Calculated properties

Compound & Space group & Theory & DOS near E_F (about ±0.4 eV) [states/eV per atom] \\
\hline
hafnium titanium nitride (HfTi2N3) & I4/mmm, no. 139 & DFT-PBE & 0.378 \\